Calculations on MnSe$_5$Zn$_4$ in Cm, monoclinic with r²SCAN yield a mean Bader atomic volume of zinc of 14.7 Å³, a mean Bader atomic volume of manganese of 15.2 Å³ and a mean Bader atomic volume of selenium of 31.6 Å³.

With r²SCAN, we obtain for Mg2Pt6B in Fm-3m an average volume per atom of 15 Å^3/atom.

Calculations on Al$_3$NiY in Pnma, orthorhombic with r²SCAN yield a wavelength at the reflectance minimum of 520 nm and a reflectivity at the dip wavelength of 48 %.

Calculations on Cu$_2$In$_2$Pd$_3$ in C2/m, monoclinic with r²SCAN yield an electronic density of states at the Fermi level N(E$_F$) of 0.33 per eV per atom.